Simulation summary

r2SCAN+rVV10 with HSE06 band edges gives a TiCoSb(110)/GaAs(110) junction a band offset VBM(TiCoSb) − VBM(GaAs) of 0.362 eV and a band offset CBM(TiCoSb) − CBM(GaAs) of 0.457 eV.
r2SCAN+rVV10 gives BaZnO₂(10-10)/HfSiO₄(100) an interfacial work of separation of 1.76 J m⁻², a shortest interatomic distance across the interface of 2.00 Å and an interfacial dipole energy of -2.43 eV.
r2SCAN+rVV10 gives R-3m BaTiF6(11-20) on R-3c Al2O3(0001) an interfacial work of separation of 0.961 J m⁻², a shortest interatomic distance across the interface of 1.77 Å and an interfacial dipole energy of 1.00 eV.
r2SCAN+rVV10 predicts that MoP(0001)/CaF₂(111) (remark: this method failed a lab check: work of separation) has an interfacial work of separation of 0.752 J m⁻².
r2SCAN+rVV10 gives the Ca₂N/monolayer PtSe₂ contact (remark: the sheet didn't stay whole) a W_ad (unrelaxed) of 2.08 J m⁻², an interlayer spacing at the contact of 2.44 Å, a WF of the contact of 3.59 eV and a shift of the vacuum level caused by the 2D overlayer of 1.15 eV.
r2SCAN+rVV10 with HSE06 band edges predicts that a trigonal SiO₂(10-10)/NdBO₃(100) junction (remark: 4f levels left out) has a band offset VBM(SiO₂) − VBM(NdBO₃) of -0.582 eV and a band offset CBM(SiO₂) − CBM(NdBO₃) of 0.860 eV.
r2SCAN+rVV10 predicts that Bi₂S₃(100)/ZnSe(110) has an interfacial work of separation of 0.366 J m⁻², a shortest interatomic distance across the interface of 2.49 Å and an interfacial dipole energy of -0.713 eV.
r²SCAN predicts that the (201) Ga₂MgSc₂ surface (space group P4/mbm, no. 127) has a surface energy γ of 1.24 J m⁻².
r²SCAN predicts that Ta₃La in contact with HfO₂ (remark: a learned potential made the glass; this method failed a lab check: effective work function on HfO₂) has a WF_eff of 3.26 eV.
r2SCAN+rVV10 predicts that Mo₃Si(110)/CuS₂(110) has an interfacial work of separation of 4.14 J m⁻², a shortest interatomic distance across the interface of 2.29 Å and a V_CPD of -1.34 eV.
r2SCAN+rVV10 predicts that AlAs(110)/hexagonal BN(0001) has an interfacial work of separation of 0.246 J m⁻², a shortest interatomic distance across the interface of 3.45 Å and an interfacial dipole energy of 0.226 eV.
r2SCAN+rVV10 gives BaTe(100)/KAlF₄(001) an interfacial work of separation of 0.250 J m⁻², a shortest interatomic distance across the interface of 3.37 Å and an interfacial dipole energy of 0.720 eV.